Formula  Space group  Case  experimental value  Theory  Work function [eV]
(100)-oriented Ni2O5P surface  #62  -  -  DFT-r2SCAN  7.49
YZr2N3  P-3m1  (01-12) surface  -  DFT-r2SCAN  1.81
(110)-oriented Zn3AgSc4 surface  #123  -  -  DFT-r2SCAN  3.84
(10-1)-oriented In5Cu2Zr4 surface  #10  -  -  DFT-r2SCAN  4.47
(10-10)-oriented Mo3InSe3 surface  #176  -  -  DFT-r2SCAN  4.05
ZrTi2Ge  P42/n  (121) surface  -  r2SCAN+rVV10  4.08
(301)-oriented TaRu2Ge surface  #139  -  -  r2SCAN+rVV10  4.63
CoSn  P6/mmm  (0001) surface  -  DFT-r2SCAN  4.57
(310)-oriented Al2Nb3 surface  #127  -  -  DFT-r2SCAN  4.17
(11-20)-oriented Co4Fe3Ge2 surface  #164  -  -  RPBE  4.55
Th3RuTe2  C2/m  (021) surface  -  DFT-r2SCAN  3.43
(10-10)-oriented OsRu3 surface  #194  -  -  DFT-r2SCAN  4.75
titanium digermanide (TiGe2)  #180  (10-10) surface plane  -  DFT-r2SCAN  3.98
(11-23)-oriented Pd6S surface  #163  -  -  DFT-r2SCAN  4.95
CaCo3Si2  Imma  (130) surface  -  DFT-r2SCAN  3.78
(010)-oriented In2NiY surface  #63  no spin  -  DFT-r2SCAN  3.23
(112)-oriented W3V4 surface  #139  -  -  DFT-r2SCAN  4.56
Hf3OsCu2  P-3m1  (11-20) surface  -  DFT-PBEsol  4.14
(20-21)-oriented SbTe2 surface  #164  -  -  rev-vdW-DF2  4.73
SrCu2Ga  R-3m  (0001) surface  -  DFT-r2SCAN  2.47
YIrCu  Pnma  (210) surface  -  r2SCAN+rVV10  3.88
(221)-oriented Ti3Ge2 surface  #127  -  -  DFT-r2SCAN  4.21
(111)-oriented V5B6 surface  #65  -  -  r2SCAN+rVV10  4.73
(110)-oriented Fe13Ge2 surface  #2  -  -  DFT-r2SCAN  4.08
(20-21)-oriented hexagonal close-packed zirconium surface  -  -  Zr (P63/mmc): work function 4.12 eV (thermionic emission)  DFT-r2SCAN  3.70
(21-32)-oriented Ti3Zr surface  #194  -  -  DFT-PBEsol  3.58
(211)-oriented B2 IrSc surface  -  -  -  DFT-PBEsol  3.58
(211)-oriented TlLi surface  #221  -  -  DFT-r2SCAN  3.61
(101)-oriented CuAu-type BiLi surface  -  -  -  DFT-r2SCAN  3.99
(010)-oriented Pt3Si surface  #62  -  -  DFT-PBEsol  5.33
(110)-oriented Zn3Pd4Y2 surface  #64  -  -  DFT-r2SCAN  3.78
(131)-oriented Al3PtTi2 surface  #65  -  -  DFT-r2SCAN  4.29